Al4PtSc2Sn2 (I4/mmm) by SevenNet-0 (machine-learned potential) -> bulk modulus 78 GPa
In2Ni2Pd (P3m1) by HSE06 -> bulk modulus 116 GPa
LiMgPtSb (F-43m) by MACE-MPA-0 (machine-learned potential) -> bulk modulus 79 GPa
BiFeSbSc3Ti3 (P-62c) by SevenNet-0 (machine-learned potential) -> bulk modulus 69 GPa
Co8FeGa4Mn3 (Pm-3m) by PBEsol -> bulk modulus 219 GPa
ordered ZnSe0.5Te0.5 (P3m1) by Stillinger-Weber (force field) -> bulk modulus 76 GPa
ScPtPdCu (Pmmm) by PET-OMat-S (machine-learned potential) -> bulk modulus 152 GPa
C3Ga5N (P63mc), in the Al5C3N lattice by PBEsol -> bulk modulus 207 GPa
CCdHfNb (P2/m) by HSE06 -> bulk modulus 136 GPa
AgCuO3Sb (Pc), in the CuAgBiO3 lattice by r²SCAN -> bulk modulus 42 GPa
Sr2IrH5 (I4mm) by r²SCAN -> bulk modulus 47 GPa
Nb2Mn3Au (P63/mmc) by MACE-MPA-0 (machine-learned potential) -> bulk modulus 176 GPa
NiPdPt5Si2 (I-4m2) by PET-OMat-S (machine-learned potential) -> bulk modulus 170 GPa
BiCa2K2Sb (P4mm) by HSE06 -> bulk modulus 18 GPa
Cr2PtRh (Cmmm), in the V2RhPt lattice by MACE-MPA-0 (machine-learned potential) -> bulk modulus 157 GPa
PbS6Sr5 (P-31m) by GAM -> bulk modulus 46 GPa